DFT results

| Compound | Space group | System | Method | Result |
|---|---|---|---|---|
| CdZnO2 | R3m | at 8 GPa | LDA | lowest optical phonon at the zone centre (negative if imaginary) 39.43 cm⁻¹ |
| HfSrO3 | P4/mbm | - | PBEsol | lowest optical phonon at the zone centre (negative if imaginary) 46.18 cm⁻¹; mean electronic relative permittivity 4.445; long-wavelength refractive index (mean over directions) 2.108; birefringence (extraordinary less ordinary index) 0.018 |
| SnSi4C5 | P3m1 | - | SevenNet-l3i5 (machine-learned potential) | lowest optical phonon at the zone centre (negative if imaginary) 96.60 cm⁻¹ |
| Fe2BiScO6 | C2/m | - | MACE-MPA-0 (machine-learned potential) | lowest optical phonon at the zone centre (negative if imaginary) -279.9 cm⁻¹ |
| Na2MgCd | P63/mmc | +4.5% uniaxial strain along [1-100] | MACE-MPA-0 (machine-learned potential) | lowest optical phonon at the zone centre (negative if imaginary) 39.07 cm⁻¹ |
| Sr2PdO3 | Immm | -1.5% biaxial strain in the (100) plane | PBE | lowest optical phonon at the zone centre (negative if imaginary) -163.8 cm⁻¹ |
| L10 PtNi | - | - | LDA | lowest optical phonon at the zone centre (negative if imaginary) 199.1 cm⁻¹ |
| Zn2CdO3 | I-4m2 | (001) biaxial strain, ε∥ = +1.5%, ε⊥ = 0 | PBEsol | lowest optical phonon at the zone centre (negative if imaginary) 77.98 cm⁻¹ |
| HgCdSTe | P-4m2 | - | PBE | lowest optical phonon at the zone centre (negative if imaginary) 15.79 cm⁻¹ |
| AlBa2SbO6 | P4/mmm | - | PBE | lowest optical phonon at the zone centre (negative if imaginary) 107.0 cm⁻¹ |
| AgLiH2 | R-3m | - | PET-MAD-S 1.6 (machine-learned potential) | lowest optical phonon at the zone centre (negative if imaginary) -232.4 cm⁻¹ |
| ordered Hf0.5Zr0.5O2 | P-4m2 | biaxially strained by -1.6% in the (110) plane | PBEsol | lowest optical phonon at the zone centre (negative if imaginary) 116.0 cm⁻¹; mean electronic relative permittivity 5.406 |
| GeSi2 | I-4m2 | uniaxial [001] strain of +2% | PET-OMAD-S (machine-learned potential) | lowest optical phonon at the zone centre (negative if imaginary) 95.10 cm⁻¹ |
| LiNaTa2O6 | P4/mmm | - | PBE | lowest optical phonon at the zone centre (negative if imaginary) -208.8 cm⁻¹; mean electronic relative permittivity 5.224; long-wavelength refractive index (mean over directions) 2.286; birefringence (extraordinary less ordinary index) 0.002 |
| ordered W0.5Mo0.5S2 | - | two-dimensional crystal | MACE-MPA-0 (machine-learned potential) | lowest optical phonon at the zone centre (negative if imaginary) 128.0 cm⁻¹ |
| MoTaN2 | P-3m1 | - | PBEsol | lowest optical phonon at the zone centre (negative if imaginary) 172.5 cm⁻¹ |